Formula; Case; Functional; Shortest bond from adsorbate N to surface Ru [Å]; Largest change in Si-N bond length on adsorption [Å]; Largest change in C-N bond length on adsorption [Å]; Largest change in C-H bond length on adsorption [Å]
SiMe3(NMe2) adsorbed on bare Ru(0001); coverage 0.99 per nm², intact; r2SCAN+rVV10; 2.35; 0.084; 0.030; 0.023